Calculated properties

| Formula | Symmetry | System | Functional | E_ad (intact H2, r2SCAN) [eV] |
|---|---|---|---|---|
| N5Y4Zr | I4/m, no. 87 | (001) facet | r2SCAN meta-GGA | -0.11 |
| Y3MgO | Pm-3m | (100) surface | r2SCAN meta-GGA | -0.31 |
| dilithium cuprate | Immm, no. 71 | (011) facet | r2SCAN meta-GGA | -0.09 |
| chalcopyrite lithium indium disulfide | I-42d, no. 122 | (110) facet | r2SCAN meta-GGA | -0.10 |
| Cu4Pr3Sn4 | Immm, no. 71 | (011) facet | r2SCAN meta-GGA | -0.18 |
| La3PBr3 | I4132 | (110) surface | r2SCAN meta-GGA | -0.23 |
| Y4TeS2 | R-3m | (10-17) surface | r2SCAN meta-GGA | -0.24 |
| chalcopyrite AlAs2Ga | - | (110) facet | r2SCAN meta-GGA | -0.05 |
| AsCa2I | R-3m, no. 166 | (0001) facet | r2SCAN meta-GGA | -0.11 |
| Dy3Er2S6 | C2/m, no. 12 | (10-1) facet | r2SCAN meta-GGA | -0.18 |
| N3Ti2Y | Immm, no. 71 | (010) facet | r2SCAN meta-GGA | -0.09 |
| Cu2O5Rh | C2/c, no. 15 | (100) facet | r2SCAN meta-GGA | -0.09 |
| alpha-zirconium monosilicide | - | (210) facet | r2SCAN meta-GGA | -0.34 |
| BN3Zr4 | R-3m, no. 166 | (01-18) facet | r2SCAN meta-GGA | -0.20 |
| BiInO2 | P63/mmc, no. 194 | (10-10) facet | r2SCAN meta-GGA | -0.10 |
| sulvanite-type copper tantalum sulfide | P-43m, no. 215 | (100) facet | r2SCAN meta-GGA | -0.72 |